* Ca-Zn-Ga compound CaZn5Ga2 in No. 71: r²SCAN wavelength of the dip in R(λ) 560 nm, R at the reflectance dip 54 %
* La2Rh2Pd4B (lanthanum rhodium palladium boride) in No. 123: r²SCAN wavelength of the dip in R(λ) 430 nm, R at the reflectance dip 44 %